Computed values

crystal; system; theory; remark; result
2H polytype of MoSe2 (P63/mmc) with tellurium replacing 6.25% of the selenium (2.0×10²¹ dopant atoms per cm³); bulk layered structure, periodically repeated neutral impurities, r2SCAN+rVV10 lattice of the pure host, spin-orbit coupling not included; LAK on r2SCAN+rVV10 geometries; the same calculation in HSE06 missed its lab check; calculated change in the band gap on doping (between the host-like band edges) -0.048 eV
bare non-crystalline Al2O3; "surface Al atom (bonded to 3 O, and to C of the adsorbate; 0.1 Å below the adsorbate-free surface's top heavy atom) beside intact adsorbed AlMe3, coverage 0.90 × 10¹⁴ cm⁻²"; r2SCAN ΔSCF on r2SCAN+rVV10 geometries; "its lab check passed, but had no case like this; one small patch, and a learned potential made the glass; its calibration, in a metal, may not carry over; at best metastable, as a reacted form is lower"; core-level Al 2p3/2 binding energy (from the vacuum level of the adsorbate-free surface, calibrated to one measured line) 79.52 eV